[r2SCAN] Zr6Co2Ru in Immm, no. 71: small-sphere absorption in water over the 400–700 nm range = 11 μm²/μm³, small-sphere absorption in water over the 700–1350 nm range = 3.6 μm²/μm³
[r2SCAN] CaY2 in P-3m1, no. 164: small-sphere absorption in water over the 400–700 nm range = 30 μm²/μm³, small-sphere absorption in water over the 700–1350 nm range = 6.4 μm²/μm³
[r2SCAN] LaRuPO in P4/nmm, no. 129: small-sphere absorption in water over the 400–700 nm range = 15 μm²/μm³, small-sphere absorption in water over the 700–1350 nm range = 2.5 μm²/μm³
[r2SCAN] Ta3SnC2 in P63/mmc, no. 194: small-sphere absorption in water over the 400–700 nm range = 15 μm²/μm³, small-sphere absorption in water over the 700–1350 nm range = 3.8 μm²/μm³
[r2SCAN] Y2Ni5Cu5 in Pmmm, no. 47: small-sphere absorption in water over the 400–700 nm range = 18 μm²/μm³, small-sphere absorption in water over the 700–1350 nm range = 4.4 μm²/μm³
[r2SCAN] Pd6In2H in Fm-3m, no. 225: small-sphere absorption in water over the 400–700 nm range = 17 μm²/μm³, small-sphere absorption in water over the 700–1350 nm range = 3.3 μm²/μm³
[r2SCAN+rVV10] Sr2GeAsP in P21/m, no. 11: small-sphere absorption in water over the 400–700 nm range = 17 μm²/μm³, small-sphere absorption in water over the 700–1350 nm range = 4.1 μm²/μm³
[r2SCAN] YFe3Si2 in P63/mmc: small-sphere absorption in water over the 400–700 nm range = 18 μm²/μm³, small-sphere absorption in water over the 700–1350 nm range = 6.0 μm²/μm³
[r2SCAN] TbMo6S8 in R-3, no. 148: small-sphere absorption in water over the 400–700 nm range = 7.9 μm²/μm³, small-sphere absorption in water over the 700–1350 nm range = 1.2 μm²/μm³
[r2SCAN] Pd3Cu2In2 in C2/m, no. 12: small-sphere absorption in water over the 400–700 nm range = 29 μm²/μm³, small-sphere absorption in water over the 700–1350 nm range = 3.9 μm²/μm³
[r2SCAN] La3YNi4 in Pmm2, no. 25: small-sphere absorption in water over the 400–700 nm range = 16 μm²/μm³, small-sphere absorption in water over the 700–1350 nm range = 5.4 μm²/μm³
[r2SCAN+rVV10] Y2PI2 in P-3m1, no. 164: small-sphere absorption in water over the 400–700 nm range = 9.8 μm²/μm³, small-sphere absorption in water over the 700–1350 nm range = 18 μm²/μm³